DFT results

formula, space group, case, theory, remark, result, lab value
La3Zn2Ge2, Immm, no spin, r²SCAN, -, bulk modulus B 62 GPa, -
ErAgTe2, P-421m, -, HSE06+D3, -, density 8.10 g/cm^3; energy relative to the most stable decomposition products -26 meV atom⁻¹, "density = 7.6 g/cm³ (tetragonal, AgGdTe2 type, single crystal, X-ray)"
IrSbTe, P213, -, HSE06, -, calculated lowest direct bandgap 1.61 eV; calculated E_g (with SOC) 1.22 eV, -
Ca3 K2 O10 Si3, "P-1, No. 2", -, G0W0 with the Bethe-Salpeter equation (from r²SCAN), "estimated for the indirect exciton, with the direct one at 6.61 eV", calculated optical gap E_opt from G_0W_0 plus the Bethe-Salpeter equation 6.45 eV, -
B2 Fe1 Mn1, "Amm2, No. 38", -, r²SCAN, -, E_f -0.39 eV/atom, -
F6 Mg1 Si1, "R-3, No. 148", -, "a learned potential, harmonic, on a structure that the potential relaxed and DFT didn't", -, "lowest Γ-point optical phonon frequency from a machine-learned potential (negative if imaginary) 104 cm^-1; ML-potential frequency of the top Gamma-point phonon excluding the LO shift 752 cm^-1; lowest phonon frequency at cell-doubling wavevectors from a machine-learning potential (negative if imaginary) 99 cm^-1; largest imaginary phonon frequency from a machine-learning potential (given as negative, 0 if none) 0 cm^-1; maximum phonon frequency (machine-learning potential) 887 cm^-1; first moment of the normalised phonon DOS from a machine-learned potential 401 cm^-1", -
NaCl-type BaO, -, -, derived from the RPA on formation and cohesion (on r²SCAN's orbitals), -, formation energy per oxygen atom in the random phase approximation -5.61 eV, -
C1 Nb3 Ni3(110) surface, "Fd-3m, No. 227", -, r²SCAN, -, E_surf 2.49 J/m², -
Al2 Ni1 Rh1, "Fm-3m, No. 225", -, r²SCAN, -, shear modulus μ 40 GPa; Young's modulus E 113 GPa, -
Fe1 H4 K1 O14 P4, "P-1, No. 2", -, derived from the RPA on the spins' coupling (on r²SCAN+U's orbitals), too small to rank the orders, RPA energy of the ferromagnetic state relative to the most stable antiparallel order 1.2 meV per magnetic atom, -
K1 O3 Rb1 Si1, "C2/m, No. 12", -, r²SCAN, -, magnetic moment per atom 0.00 Bohr magnetons per atom, -
B2 C2 Ca1(001) surface, "I4/mcm, No. 140", -, r²SCAN+rVV10, -, E_surf 1.57 J/m², -
Al2 Cu1 S4, "Fd-3m, No. 227", -, r²SCAN, -, cell volume per atom 17.3 Å^3/atom, -
Ir1 Mn2, "Cmcm, No. 63", -, r²SCAN, -, density 12.10 g/cm^3; energy relative to the most stable decomposition products -9 meV atom⁻¹; cohesive energy per atom 4.94 eV/atom; total density of states (TDOS) at E_F 0.45 per eV per atom, -
Fe5 Li5 Ni2 O12, "C2, No. 5", -, r²SCAN, -, density 4.86 g/cm^3; cohesive energy per atom 4.87 eV/atom, -
Ni3 Sb1, "Pmmn, No. 59", -, "PBEsol+DMFT at 600 K with a fixed double counting, paramagnetic", -, band gap of the paramagnetic state from DMFT 0.0 eV; correlation-induced mass enhancement calculated with DMFT 1.47; DMFT electronic specific heat coefficient per formula unit 9.8 mJ/(mol K²); largest single-axis instantaneous local moment from dynamical mean-field theory 0.97 μB; largest long-lived local moment of the paramagnet along a single axis from dynamical mean-field theory 0.09 μB, -
MgVO3, Cmcm, -, r²SCAN+DMFT on the frontier bands at 600 K, -, instantaneous on-site magnetic moment along a single axis from dynamical mean-field theory applied to the frontier bands 1 μB, -
PdBi, P63/mmc, -, r²SCAN, -, shear modulus μ 26 GPa; Young's modulus E 72 GPa, -
MgMo2O4, Fd-3m, "u: 4.4, double counting: following, bands: r2scan, kelvin: 600", r²SCAN+DMFT at 600 K with U = 4.4 eV, -, "DMFT magnetic-ion character of the band-edge states (lesser of the two edge values, 0 if there is no gap or a broad band defines it) 84 %", -
O3 Sn2, "R-3, No. 148", -, AFQMC on cohesion (with the RPA's size correction), -, E_coh (AFQMC) 4.671 eV/atom; relative correlation contribution to the cohesive energy 47 %, -
Ga1 Ir1 O6 Sr2, "C2/m, No. 12", -, r²SCAN, -, E_f -2.14 eV/atom, -
As16 S17, "P1, No. 1", -, r²SCAN, -, bulk modulus B 6 GPa, -
Al2 Bi1 P1, "I-42d, No. 122", -, r²SCAN+rVV10, -, cell volume per atom 25.4 Å^3/atom, -
CaGe, Cmcm, (010) surface, r²SCAN, -, E_surf 0.53 J/m², -
O6 U2 Y1, "Immm, No. 71", -, r²SCAN, -, density 9.42 g/cm^3; energy relative to the most stable decomposition products 3 meV atom⁻¹; cohesive energy per atom 7.32 eV/atom, -
Ca1 Cu3 O12 Sn4, "Im-3, No. 204", -, r²SCAN+U, -, bulk modulus B 202 GPa, -
Pt7InSi2, I4/mmm, -, r²SCAN, -, shear modulus μ 69 GPa; Young's modulus E 189 GPa, -
BaCu2Te2, Pnma, -, "HSE06, with r²SCAN's spin-orbit correction", -, calculated band-gap energy (E_g) in the PV cell 1.05 eV, -
Li2CrO3, C2/c, transition: Néel, "HSE06 fit to orders, Monte Carlo", -, Néel temperature from HSE06 energy mapping 31 K, -
Rh1 Sc1 Se1, "F-43m, No. 216", -, r²SCAN, -, bulk modulus B 125 GPa, -
NaCN2H, "Pbcm, No. 57", -, diffusion Monte Carlo on cohesion (with LDA's fixed nodes), -, DMC cohesive energy 4.49 eV/atom, -
Al4 Fe1 Tb1, "Pmma, No. 51", "double counting: fixed, kelvin: 600", "r²SCAN+DMFT at 600 K with a fixed double counting, paramagnetic", 4f levels left out; 4f moments left out, band gap of the paramagnetic state from DMFT 0.0 eV; correlation-induced mass enhancement calculated with DMFT 1.22; DMFT electronic specific heat coefficient per formula unit 7.0 mJ/(mol K²); largest long-lived local moment of the paramagnet along a single axis from dynamical mean-field theory 0.22 μB; largest single-axis instantaneous local moment from dynamical mean-field theory 1.64 μB, -